Calculated properties

Q: What does HSE12s give for the (100) surface of BaAg2SiS2Te2 in C2 (7.1 Å film)?
A: The calculated energy gap is 2.75 eV.

Q: What does GW (G0W0@PBEsol) give for Ba2CdO2S2Zn in Cm?
A: The calculated energy gap is 3.17 eV.

Task: estimate the HSE06 result for W2Mo2Co in Cm.
Answer: calculated energy gap 0.00 eV

Q: What does r²SCAN+rVV10 give for the (100) surface plane of CoRu3Sc4 in I4/mmm (11.1 Å slab)?
A: The calculated energy gap is 0.00 eV.

Task: estimate the HSE06 result for LaMg2Pd in Cmcm.
Answer: calculated energy gap 0.00 eV

Q: What does LDA give for the (100) surface plane of AuP4Sn5 in I4/mmm (3.9 Å slab)?
A: The calculated energy gap is 0.00 eV.

Q: What does sX-LDA give for the (110) surface plane of Rb2Te5 in C2/m (13.5 Å slab)?
A: The calculated energy gap is 1.11 eV.

Experimentally, BiLiMg (F-43m) has a band gap of 0.4 eV (antifluorite type).
Task: estimate the evGW0@r²SCAN result for half-Heusler BiLiMg.
Answer: calculated energy gap 1.44 eV

Task: estimate the PBEsol result for the (110) surface plane of Hf5NbRh4 in P4/mmm (4.7 Å slab).
Answer: calculated energy gap 0.00 eV

Q: What does HSE06 give for the (110) surface plane of TiVZn4 in P4/mmm (3.8 Å slab)?
A: The calculated energy gap is 0.00 eV.

Task: estimate the r2SCAN result for Pt2Ag7 in P-62m.
Answer: calculated energy gap 0.00 eV

Q: What does HSE06 give for O1-NiO2?
A: The calculated energy gap is 2.31 eV.

Q: What does r2SCAN give for a (100)-oriented film of Al2GaLaPd (t_film ≈ 9 Å, surface ∥ parent {100}_tet, Si replacing the outermost Al)?
A: The calculated energy gap is 0.00 eV.

Q: What does HSE06 give for Al3As5In3P in P1?
A: The calculated energy gap is 1.74 eV.

Task: estimate the r²SCAN+D3(BJ) result for a 2D slab of TeTi in P4/nmm (1 monolayer).
Answer: calculated energy gap 0.00 eV

Q: What does PBEsol+D3(BJ) give for AsAu3KNa2P in R3m (remark: doubtful: the gap is so narrow that the bands may be crossed or inverted)?
A: The calculated energy gap is 0.12 eV.

Q: What does HSE06 give for the (10-10) surface plane of B2Pt3 in R-3c (5.1 Å slab)?
A: The calculated energy gap is 0.00 eV.

Task: estimate the PBEsol+D3 result for Cs2PbSn2Te4 in C2/m.
Answer: calculated energy gap 0.70 eV

Task: estimate the HSE06 result for the (001) surface plane of PtV11 in Immm (6.2 Å slab).
Answer: calculated energy gap 0.00 eV

Q: What does WC give for the (10-10) surface plane of GeNaSb in P6_3mc (13.9 Å slab)?
A: The calculated energy gap is 0.00 eV.

Task: estimate the LDA (VWN) result for LuPo6Rb3Sc2 in C2/m.
Answer: calculated energy gap 0.69 eV

Task: estimate the HSE03 result for the (100) surface plane of CGe2Mn2Zr2 in I4/mmm (5.7 Å slab).
Answer: calculated energy gap 0.00 eV

Q: What does HSE06 give for Sc2In2Al3N7 in Cm?
A: The calculated energy gap is 3.05 eV.

Task: estimate the r2SCAN result for PoTi in P6_3/mmc.
Answer: calculated energy gap 0.00 eV